rhombohedral MnCr7 (space group R-3m, no. 166) was studied in r2SCAN meta-GGA, where its first-neighbor distance r(Cr–Cr) equals 2.56 angstrom and its minimum Cr–Mn interatomic distance equals 2.58 angstrom.

monoclinic PtCaBr5 (space group C2/c, no. 15) was studied in r2SCAN+rVV10, where its minimum Pt–Br interatomic distance equals 2.45 angstrom and its minimum Ca–Br interatomic distance equals 2.88 angstrom.

Within r2SCAN meta-GGA, orthorhombic Sn4RhLa2 (space group Amm2, no. 38) is found to have a minimum Rh–Sn interatomic distance of 2.58 angstrom, a first-neighbor distance r(Sn–Sn) of 2.95 angstrom and a minimum La–Sn interatomic distance of 3.32 angstrom.

Within r2SCAN meta-GGA, orthorhombic In3Pd5 (space group Cmmm, no. 65) is found to have a minimum Pd–In interatomic distance of 2.69 angstrom and a first-neighbor distance r(Pd–Pd) of 2.83 angstrom.

Within r2SCAN+rVV10, Ba3P2 (space group Ia-3) is found to have a minimum Ba–P interatomic distance of 3.22 angstrom.

Within r2SCAN meta-GGA, tetragonal RhV2Ti2 (space group I4/mmm, no. 139) is found to have a first-neighbor distance r(V–V) of 2.56 angstrom and a minimum Ti–Rh interatomic distance of 2.68 angstrom.

tetragonal IrLa2CaSr (space group P4/mmm, no. 123) was studied in r2SCAN meta-GGA, where its minimum La–Ir interatomic distance equals 2.82 angstrom, its minimum Ca–Ir interatomic distance equals 2.98 angstrom and its minimum Sr–Ca interatomic distance equals 3.99 angstrom.

La6CoAg2 (space group P21/c) was studied in r2SCAN meta-GGA, where its minimum La–Co interatomic distance equals 2.66 angstrom and its minimum La–Ag interatomic distance equals 3.13 angstrom.

Within r2SCAN+rVV10, triclinic AlCa3P3 (space group P-1, no. 2) is found to have a minimum Al–P interatomic distance of 2.33 angstrom and a minimum Ca–P interatomic distance of 2.76 angstrom.

hexagonal SnAgLa (space group P63mc, no. 186) was studied in r2SCAN meta-GGA, where its minimum Ag–Sn interatomic distance equals 2.84 angstrom and its minimum La–Ag interatomic distance equals 3.25 angstrom.

Within r2SCAN+rVV10, monoclinic TiCe2Rb2S6 (space group C2/m, no. 12) is found to have a minimum Ti–S interatomic distance of 2.48 angstrom, a minimum Ce–S interatomic distance of 2.81 angstrom and a minimum Rb–S interatomic distance of 3.28 angstrom.

tetragonal Co5Ta4 (space group I4/mmm, no. 139) was studied in r2SCAN meta-GGA, where its minimum Ta–Co interatomic distance equals 2.43 angstrom and its first-neighbor distance r(Co–Co) equals 2.50 angstrom.